NbMoGe4 in C2/m
functional: SevenNet-0 (machine-learned potential)
remark: without LO-TO splitting
highest zone-center phonon: 199 cm⁻¹

L21 ScCo₂Sn, under an applied pressure of 5 GPa
functional: HSE06
remark: doubtful; without LO-TO splitting
highest zone-center phonon: 276 cm⁻¹

Al3AsSb2 in Imm2
functional: r2SCAN
remark: without LO-TO splitting
highest zone-center phonon: 345 cm⁻¹

ordered Ta₀.₅Nb₀.₅Pd in P4mm, no. 99
functional: HSE06
remark: without LO-TO splitting
highest zone-center phonon: 228 cm⁻¹